* amorphous InGaZnO4 quenched at 270 K/ps, O atom (bonded to 1 In and 2 Zn; 2.75 Å from the defect) at interstitial H (charge -1; as H on metal; nearest metals Zn at 1.6 Å, Zn at 2.0 Å, In at 2.7 Å, Ga at 2.8 Å and Zn at 3.1 Å): LAK on r2SCAN geometries (remark: such values missed their lab check; a learned potential made the glass; usually not the lowest form at this charge; includes a lasting rearrangement of the glass) oxygen-17 quadrupolar coupling C_Q 3.04 MHz